Calculated properties

formula & system & theory & remark & result \\
\hline
reaction CO* → C* + O* on Si-terminated tetragonal WSi2(112) precovered with 9.6 CO per nm² & surface cell area 1.24 nm² & harmonic transition-state theory on optB88-vdW//rev-vdW-DF2 & the same calculation in rev-vdW-DF2 missed its lab check on clean surfaces' barriers; the layer has a lower arrangement that the search missed; the surface itself rearranges; the search may have missed a lower arrangement of the layer; may include a further rebuilding of the surface; the layer is metastable & log10 of the reaction probability per collision from the gas (300 °C, if the layer doesn't block it) -8.0 \\
reaction Rh(acac)(cod)* → Rh(cyclo[CH2CH2CHCHCH2CHCHCH])(acac)* + H* on Rh(111) precovered with 23.5 B per nm² & 1.57 nm² cell, acac: acetylacetonate, cod: 1,5-cyclooctadiene & harmonic transition-state theory on optB88-vdW//rev-vdW-DF2 & the same calculation in rev-vdW-DF2 missed its lab check on clean surfaces' barriers; the layer has a lower arrangement that the search missed; the surface itself rearranges; the search may have missed a lower arrangement of the layer; may be too fast, as any rise to the separated fragments isn't counted & log10 of the reaction probability per collision from the gas (300 °C) 0.0 \\
the reaction CH3CH2I* → CH2CH2I* + H* on Mo(110) precovered with 1.7 PhEt per nm² & 1.75 nm² cell, PhEt: ethylbenzene & harmonic transition-state theory on rev-vdW-DF2 & this method missed its lab check on clean surfaces' barriers; the layer rearranges into a higher form than its reference, and a lower one may exist; the search may have missed a lower arrangement of the layer; any barrier to entering the layer is left out; the saddle is mainly another motion than the bond's breaking; may be too fast, as any rise to the separated fragments isn't counted; a reactant or product has no intact minimum; further bonds break past the saddle & log10 of the reaction probability per collision from the gas (300 °C, if the layer doesn't block it) 0.0 \\
reaction Ru(acac)2(CO)$_2$* → Ru(acac)(CO)$_2$* + acac* on Ru(10-15) precovered with 10.6 B per nm² & 1.69 nm² cell, acac: acetylacetonate & harmonic transition-state theory on rev-vdW-DF2 & this method missed its lab check on clean surfaces' barriers; the barrier may be too high, as the path starts above the reactants' lowest state; the surface itself rearranges; the search may have missed a lower arrangement of the layer; DFT didn't follow the whole path; may be too fast, as any rise to the separated fragments isn't counted & log10 of the reaction probability per collision from the gas (300 °C) 0.0 \\
the reaction CH3OH* → CH3O* + H* on Ir(111) precovered with 9.7 O per nm² & 1.03 nm² cell & harmonic transition-state theory on rev-vdW-DF2 & this method missed its lab check on clean surfaces' barriers; the barrier may be too high, as the path starts above the reactants' lowest state; the layer rearranges into a higher form than its reference, and a lower one may exist; the search may have missed a lower arrangement of the layer & log10 of the reaction probability per collision from the gas (300 °C, if the layer doesn't block it) -9.9 \\
reaction Ni(CH2CHCH2)(Cp)* → Ni(CH2CHCH2)* + (Cp)* on Ni/Si-terminated NiSi(111) precovered with 4.3 I per nm² & surface cell area 1.16 nm² & harmonic transition-state theory on optB88-vdW//rev-vdW-DF2 & the same calculation in rev-vdW-DF2 missed its lab check on clean surfaces' barriers; the layer rearranges into a higher form than its reference, and a lower one may exist; any barrier to entering the layer is left out; DFT didn't follow the whole path; may be too fast, as any rise to the separated fragments isn't counted & log10 of the reaction probability per collision from the gas (300 °C, if the layer doesn't block it) -2.4 \\